Simulation summary

Q: What does HSE06-D3(BJ)//r²SCAN+rVV10 give for the etch step (*O)3Si(CH3) + Cl(g) → (*O)3Si(CH2•) + HCl(g) (Cl• taking H) on α-cristobalite SiO2(101) slab terminated by 4.9 single Si–OH groups per nm² of surface (in-plane cell area of 1.63 nm²) (remark: not checked against measurements; without the halogen atom's spin-orbit coupling)?
A: The binding energy of the reactant to the surface (negative if bound) is -0.27 eV and the relative energy of the separated products (separated reactants = 0) is 0.05 eV.